Calculated properties

formula, system, method, remark, electric quadrupole coupling constant C_Q of the O-17 nucleus [MHz]
non-crystalline InGaZnO4, "O atom (bonded to 3 In and 1 Zn; 3.55 Å from the defect) at interstitial H (charge -1; as H on metal; nearest metals In at 1.8 Å, In at 1.9 Å, Ga at 3.1 Å, Ga at 3.2 Å and Zn at 3.4 Å)", LAK on r2SCAN geometries, such values missed their lab check; a learned potential made the glass; usually not the lowest form at this charge; includes a lasting rearrangement of the glass, -1.99